anatase O2Ti (I41/amd), substitutional Al impurity at the Ti site (Al_Ti), charge 0, spin 1/2, about Cs symmetry, nucleus: O with 2 Ti at 1.88 to 2.00 Å and 1 Al at 1.89 Å, 2.65 Å from the atom with the most spin, mean of 2 alike by HSE (remark: a lower, rearranged state exists) → principal component of A(¹⁷O) with the smallest absolute value -2.62 MHz, ¹⁷O A-tensor eigenvalue of intermediate magnitude -2.78 MHz, ¹⁷O A-tensor eigenvalue of largest magnitude -20.8 MHz, core spin-polarisation contribution to A_iso(¹⁷O) 4.89 MHz
alpha-quartz SiO2 (P3221), Zn on Si's site, charge -1, spin 1/2, about C2 symmetry, nucleus: O with 1 Si at 1.59 Å and 1 Zn at 1.86 Å, with the most spin, mean of 4 alike by HSE → principal component of A(¹⁷O) with the smallest absolute value 17.8 MHz, ¹⁷O A-tensor eigenvalue of intermediate magnitude 18.3 MHz, ¹⁷O A-tensor eigenvalue of largest magnitude -78.1 MHz, core spin-polarisation contribution to A_iso(¹⁷O) 26.9 MHz
monoclinic Ga2O3, substitutional W impurity at the Ga site (W_Ga), charge +2, spin 1/2, on the Ga site with 6 O at a mean 2.00 Å, about Cs symmetry, nucleus: O with 2 Ga at 1.89 to 2.04 Å and 1 W at 1.93 Å, 1.93 Å from the atom with the most spin, mean of 2 alike by HSE → principal component of A(¹⁷O) with the smallest absolute value 9.04 MHz, ¹⁷O A-tensor eigenvalue of intermediate magnitude -10.9 MHz, ¹⁷O A-tensor eigenvalue of largest magnitude 12.6 MHz, core spin-polarisation contribution to A_iso(¹⁷O) 2.12 MHz
cubic In2O3, H–N defect pair (H_i–N_O), charge +1, spin 1/2, about C1 symmetry, nucleus: O with 4 In at 2.12 to 2.23 Å, 2.89 Å from the atom with the most spin by HSE (remark: this charge is never the stable one) → principal component of A(¹⁷O) with the smallest absolute value -0.54 MHz, ¹⁷O A-tensor eigenvalue of intermediate magnitude -1.38 MHz, ¹⁷O A-tensor eigenvalue of largest magnitude -23.2 MHz, core spin-polarisation contribution to A_iso(¹⁷O) 5.84 MHz